{"compound": "rhombohedral CuInTe2 (copper indium ditelluride)", "space_group": "R3m", "method": "MS2", "average DOS within approximately ±0.2 eV of the Fermi level [states/eV per atom]": 0.102}
{"compound": "monoclinic In2GeSiO7", "space_group": "Cm", "system": "under biaxial strain of -1.5% in the (001) plane", "method": "DFT (r2SCAN)", "E_strain [meV/atom]": 3.279, "average in-plane stress (σ_xx + σ_yy)/2 (tensile > 0) [GPa]": -2.536}
{"compound": "hexagonal Ge2Sb2Te5", "space_group": "P-3m1", "system": "+1% uniaxial strain along [11-20]", "method": "rev-vdW-DF2", "calculated E_g [eV]": 0.21, "measured": "unstrained Ge2Sb2Te5 (hexagonal, P-3m1): optical gap 0.5 eV"}
{"compound": "monoclinic InGaS3", "space_group": "Cm", "system": "under biaxial strain of -0.75% in the (010) plane", "method": "DFT-LDA", "unit cell dimension a [Å]": 15.42, "b-axis length [Å]": 3.736, "length of lattice vector c [Å]": 7.167, "ρ [g/cm³]": 4.619, "mean nearest-neighbour (NN) spacing [Å]": 2.373, "minimum distance from S to its nearest neighbors [Å]": 2.281}
{"compound": "monoclinic GaSe (gallium(II) selenide)", "space_group": "C2/m", "method": "optB88-vdW", "electron effective mass m* [m₀]": 0.25, "measured": "GaSe (phase not stated): electron mass 1.6 m_e (along c)"}
{"compound": "cubic cesium lead tribromide", "space_group": "Pm-3m", "method": "GW (G0W0 from LDA)", "calculated E_g [eV]": 2.80}
{"compound": "orthorhombic MnCoTe2", "space_group": "Pmma", "system": "under biaxial strain of -3% in the (001) plane", "method": "AM05", "calculated E_g [eV]": 0.00}
{"compound": "cubic Y3Ni6Si2", "space_group": "Im-3m", "system": "-1.2% strain applied along the [111] axis", "method": "DFT (PBE)", "remark": "doubtful", "average lateral strain [%]": 0.241}